Simulation summary

silanol-terminated alpha-quartz SiO2 (0001) surface, 9.7 OH nm⁻², all geminal, etch step (*O)2SiF(OH) + HF(g) → (*O)SiF2(OH) + *OH (HF breaking the Si-O back bond), 1.44 nm² cell / transition-state theory on RPBE//r2SCAN+rVV10 (remark: r2SCAN+rVV10 missed its lab check on barriers) / log10 of the rate of crossing the barrier in s⁻¹ (from the gas at 1 Torr, per free site, 25 °C) -22.8 / log10 of the rate of crossing the barrier in s⁻¹ (from the gas at 1 Torr, per free site, 250 °C) -12.0 / log10 of the rate of crossing the barrier in s⁻¹ (from the gas at 1 Torr, per free site, 600 °C) -6.1 / log10 of the rate constant of crossing the barrier in s⁻¹ (from the adsorbed state, 25 °C) -16.1 / log10 of the rate constant of crossing the barrier in s⁻¹ (from the adsorbed state, 250 °C) -3.8
Si(110), with one H on each top Si atom, etch step (*Si)(*SiH)2SiH + H2O(g) → (*SiH)2SiH(OH) + *SiH (H2O breaking the Si-Si back bond), 1.25 nm² cell / transition-state theory on r2SCAN+rVV10 (remark: this method missed its lab check on barriers) / log10 of the rate of crossing the barrier in s⁻¹ (from the gas at 1 Torr, per free site, 25 °C) -20.6 / log10 of the rate of crossing the barrier in s⁻¹ (from the gas at 1 Torr, per free site, 250 °C) -10.7 / log10 of the rate of crossing the barrier in s⁻¹ (from the gas at 1 Torr, per free site, 600 °C) -5.3 / log10 of the rate constant of crossing the barrier in s⁻¹ (from the adsorbed state, 25 °C) -14.6